reaction Ru(dmbd)(CO)3(g) + 1/2 (CH3)3CNH2(g) → Ru(s) + 3/2 dmbd(g) + 3/2 CO2(g) + 1/2 HCN(g), dmbd: 2,3-dimethylbutadiene
functional: CCSD(T) with measured sublimation enthalpies
reaction enthalpy at 298 K: 0.85 eV

reaction MoCl5(g) + 5/2 chd(g) → Mo(s) + 5/2 C6H6(g) + 5 HCl(g), chd: 1,3-cyclohexadiene
functional: ωB97M-V with measured sublimation enthalpies
remark: this method missed its lab check
reaction enthalpy at 298 K: -1.72 eV